Simulation summary

Compound	Space group	Theory	Formation energy [eV per atom]
CoMgTe3	No. 4	r2SCAN+rVV10	-0.43
TaFe2Ca2N5	No. 4	r2SCAN	-0.90
SnMgO	No. 123	r2SCAN+rVV10	-1.96
Mg3O5Se	No. 14	r2SCAN+rVV10	-2.23